First-principles data

PBEsol gives Pb7S3SeTe3 [R3m] a formation enthalpy of -0.46 eV/atom.

r²SCAN gives Ge7Si4C3 [R3m] a formation enthalpy of 0.40 eV/atom.

PBEsol gives CdHgZn4O6 [P3m1] a formation enthalpy of -1.16 eV/atom.

LDA gives Au2AlF5 [Immm] (remark: doubtful: it includes the strain energy of another functional's geometry) a formation enthalpy of -1.98 eV/atom.

HSE06 predicts that InGa3NAs3 [P3m1] (remark: doubtful: it includes the strain energy of another functional's geometry) has a formation enthalpy of -0.11 eV/atom.

PBEsol predicts that IrNiCu3Al5 [P4mm] has a formation enthalpy of -0.44 eV/atom.

r²SCAN predicts that Y3Sc2AlN6 [Pmm2] has a formation enthalpy of -1.83 eV/atom.

PBEsol gives Hf3SnO8 [P-4m2] a formation enthalpy of -3.04 eV/atom.

MACE-MPA-0 (machine-learned potential) predicts that V6TeSe [P3] has a formation enthalpy of -0.11 eV/atom.

LDA predicts that K3NaAu2As2 [Pm] (remark: doubtful: it includes the strain energy of another functional's geometry) has a formation enthalpy of -0.48 eV/atom.

r²SCAN predicts that Pt3Cu2 [R-3m] has a formation enthalpy of -0.06 eV/atom.

PBEsol predicts that Sr2Co3O5 [Cmmm] (remark: doubtful) has a formation enthalpy of -1.65 eV/atom.

TM gives Ru3Al2B2 [Cmmm] a formation enthalpy of -0.50 eV/atom.

PET-OMat-S (machine-learned potential) gives FeNiAg2 [P4mm] a formation enthalpy of 0.16 eV/atom.

MACE-MPA-0 (machine-learned potential) predicts that Sc4La4Sb3As [Amm2] has a formation enthalpy of -0.71 eV/atom.

r²SCAN predicts that W3S2 [I4/mmm] (remark: doubtful: it includes the strain energy of another functional's geometry) has a formation enthalpy of -0.02 eV/atom.

vdW-DF2 gives In2TeSe [P-6m2] a formation enthalpy of -0.42 eV/atom.

PBEsol predicts that Pd5AuP [P4/mmm] has a formation enthalpy of -0.34 eV/atom.

MS1 gives Rb2LaYTe4 [P2/m] a formation enthalpy of -1.55 eV/atom.

PBEsol gives Rb3KCu2As2 [Pm] a formation enthalpy of -0.29 eV/atom.

rVV10 predicts that ScBi2Se4 [R-3m] has a formation enthalpy of -0.71 eV/atom.

MACE-MPA-0 (machine-learned potential) predicts that Pd4Zn3Al [I4/mmm] (remark: doubtful: it relaxed to a cell whose proportions differ from the given one's by over 8%) has a formation enthalpy of -0.65 eV/atom.

r²SCAN predicts that Cd6HgS7 [R3m] has a formation enthalpy of -0.71 eV/atom.

MACE-MPA-0 (machine-learned potential) gives Mo2RuCo5 [Amm2] a formation enthalpy of -0.02 eV/atom.

r2SCAN+D3(BJ) predicts that Ta5Te2 [I4/mmm] has a formation enthalpy of -0.21 eV/atom.

mBEEF predicts that Ta3V4 [I4/mmm] (remark: doubtful: it includes the strain energy of another functional's geometry) has a formation enthalpy of 0.02 eV/atom.

MACE-MPA-0 (machine-learned potential) gives WCu3 [P4/mmm] a formation enthalpy of 0.18 eV/atom.

PBEsol gives Sn4SbAs2 [Ama2] a formation enthalpy of 0.03 eV/atom.

mBEEF predicts that RuBC [P21/m] (remark: doubtful: it includes the strain energy of another functional's geometry) has a formation enthalpy of 0.38 eV/atom.

r²SCAN gives ScMnGe [P4/nmm] (remark: doubtful) a formation enthalpy of -0.68 eV/atom.

rVV10 gives C20H10Cl8O4 [P-1] a formation enthalpy of -0.30 eV/atom.

r²SCAN predicts that Ag2InAsS4 [Ama2] has a formation enthalpy of -0.29 eV/atom.